DFT results

We ran r2SCAN meta-GGA on NaLi2C3 (#44) and found that its average high-frequency dielectric constant is 2.776 and its mean long-wavelength refractive index is 1.666.